crystal, symmetry, system, functional, remark, result
N2H4* → NH2NH* + H* on Ru(0001) with 3.1 Me-amd per nm², -, "1.59 nm² cell, Me-amd: N,N'-dimethylacetamidinate", rev-vdW-DF2, -, "N–H distance in the transition state, breaking bond 1.42 angstrom; ν_imag of the transition state (magnitude, slab frozen) 1223 cm⁻¹; net adsorbate charge at the transition state from Bader analysis -0.20 e; ZPE difference between transition state and initial state -0.26 eV"
BH3(a) → BH2(a) + H(a) on the Ir(111) surface with a preadsorbed boron density of 21.3 atoms/nm², -, simulation cell of 1.03 nm² in the surface plane, r2SCAN+rVV10//rev-vdW-DF2, "the same calculation in rev-vdW-DF2 missed its lab check on clean surfaces' barriers; the surface itself rearranges; the layer rearranges into a higher form than its reference, and a lower one may exist; the search may have missed a lower arrangement of the layer; the clean surface's value is doubtful", "change in transition-state energy from the clean surface, with both energies relative to the gas 0.98 eV"
interstitial oxygen near the interface between amorphous HfO2 and the underlying amorphous Al2O3, -, "interface 1, depth 1.8 Å into a-HfO2, CN(Al) = 2 and CN(O) = 1 for charge +2, CN(Al) = 4 for charge -2", HSE06 hybrid DFT, one site in one model; a metastable level; the defect moves or rebonds away from this site; not converged with the cell's size; its depth differs with its charge; this method missed its lab check, "0/-1 trap level above the valence band edge of amorphous HfO2 2.29 eV; trap depth below the conduction band of amorphous HfO2, 0/-1 transition 3.26 eV; 0/-1 trap level above the valence band edge of amorphous Al2O3 2.43 eV; trap depth below the conduction band of amorphous Al2O3, 0/-1 transition 3.01 eV"
diamond-cubic Ge, -, "substitutional Mn impurity, at the measured lattice, charge -1, spin 2, about Cs symmetry, nucleus: Ge with 4 Ge at 2.43 to 2.46 Å, 4.01 Å from the atom with the most spin, mean of 2 alike", HSE06 hybrid DFT, the isotropic part lacks core polarization, ⁷³Ge hyperfine principal value A_1 (ordered by increasing magnitude) -3.74 MHz; germanium-73 hyperfine tensor eigenvalue with the middle absolute value -3.84 MHz; largest-magnitude principal value of the ⁷³Ge hyperfine tensor -4.22 MHz
"diamond(100)-(2×1), with one H on each dimer atom", -, "etch step (*C)2(*CH)CH + HCl(g) → (*C)2CHCl + *CH2 (HCl breaking the C-C dimer bond), 1.01 nm² cell", r2SCAN+rVV10, -, zero-point vibrational energy (ZPVE) correction to the pre-reaction adsorption energy 0.01 eV; zero-point energy correction to the reaction energy relative to the separated reactants 0.22 eV
adsorbate-free Ni(111) surface, -, "ordered monolayer of the amine C6H7N (R-NH2 → RNH2*, R = phenyl)", BEEF-vdW on rev-vdW-DF2 geometries, this kind of calculation missed its lab check, "packing density with the lowest energy per molecule among 3.21, 3.85 and 4.81 3.21 molecules/nm²"
amorphous Ga-Zn oxide (Ga:Zn = 1:2), -, "O atom (bonded to 3 Ga and 1 Zn; 3.72 Å from the defect) at interstitial H (charge +1; as a hydroxyl; nearest metals Ga at 2.4 Å, Zn at 2.4 Å, Zn at 2.5 Å, Zn at 2.9 Å and Zn at 3.0 Å)", HSE06 on r2SCAN geometries, "such values missed their lab check; a learned potential made the glass; includes a lasting rearrangement of the glass; the sign means little, as η is near 1", ¹⁷O QCC (C_Q) -3.28 MHz
O vacancy with added N near the amorphous SiO2/amorphous InGaZnO4 interface (model 2), -, 0.5 Å into the a-SiO2 from interface 2, TASK, one site in one model; includes a wider rearrangement of the stack; an unsure charge correction; the same calculation in HSE06 missed its lab check, +4/+3 trap level above the valence band edge of amorphous InGaZnO4 0.20 eV
zincblende AsGa, F-43m, "As on the Ga site next to H at an interstitial site, charge 0, spin 1/2, about C3v symmetry, nucleus: Ga with 4 As at 2.45 to 2.46 Å, 6.05 Å from the atom with the most spin, mean of 6 alike", PBEsol on HSE06 geometries, this charge is never the stable one; the isotropic part lacks core polarization, A_iso(⁶⁹Ga) 46.4 MHz; axial hyperfine coupling constant b of ⁶⁹Ga (with A∥ = a + 2b) 1.27 MHz
4H-SiC, P63mc, "Ti on Si's site next to interstitial H, 4H polytype, charge 0, spin 1/2, on the quasi-cubic site of Si, about Cs symmetry, nucleus: C with 3 Si at 1.83 to 1.85 Å and 1 Ti at 1.98 Å, 1.98 Å from the atom with the most spin, mean of 2 alike", PBEsol on HSE06 geometries, this charge is never the stable one, ¹³C isotropic hyperfine parameter a_iso -6.91 MHz; ¹³C anisotropic hyperfine parameter b (A∥ = a + 2b) -0.72 MHz; net unpaired spin inside the atomic Voronoi polyhedron 0.006 electrons
wurtzite ZnO, P63mc, "S on O's site next to a vacancy of Zn, charge -2, Cs symmetry", r2SCAN meta-GGA, -, average distance between the defect S atom and 3 neighboring Zn atoms 2.244 angstrom; net spin magnetic moment 0 Bohr magnetons
a-InZnO (In:Zn = 5:1), -, "O atom (bonded to 3 In at 2.05 to 2.11 Å), quenched structure 7, no defects", r2SCAN meta-GGA, such values missed their lab check; a learned potential made the glass, ¹⁷O QCC (C_Q) 5.56 MHz; η_Q 0.28